Crystal & Case & Method & Remark & Result \\
\hline
aqueous reaction in which H$_2$SO$_5$ oxidizes the silicon–silicon bond of SiH$_2$-Si on an edge of the hydrogen-capped ten-silicon cage representing the silicon (100) face & concerted oxidation pathway, 3 extra explicit waters, 1 mol L⁻¹ pre-associated etchant & ωB97M-V/SMD//B3LYP-D4 & this method missed its lab check & electronic energy of the pre-reaction complex with respect to the separated reactants -24.4 kJ/mol; electronic energy of the transition state relative to the separated reactants (2 Si-O bonds form, Si-Si breaks, O-O breaks and 2 H transfers) 91.4 kJ/mol; electronic energy of the exit-channel complex relative to the separated-reactant asymptote -506.7 kJ/mol \\
HBr-induced splitting of Al(OH)$_2$(H$_2$O)-NHAl(OH)$_2$(H$_2$O) (AlN model cluster) at its Al–N bond under aqueous conditions & reactants plus 3 explicit H2O, preformed etchant complex conc. 1 M, incoming group attaches to the metal first & ωB97M-V/SMD//B3LYP-D4 & this method missed its lab check; includes the metal's uptake of water; the metal may hold too few waters; forms with a further bridge, which can be much lower, were left out & electronic energy of the pre-reaction complex with respect to the separated reactants -123.5 kJ/mol; electronic energy change from the separated reactants to the first transition state (forming the Al-Br bond) -89.2 kJ/mol; relative electronic energy of the intermediate with the bond uncleaved and a new ligand other than water at the metal center (separated reactants = 0) -102.3 kJ/mol; ΔE(TS2, Al–N cleavage) relative to separated reactants -45.0 kJ/mol; electronic energy of the exit-channel complex relative to the separated-reactant asymptote -125.5 kJ/mol \\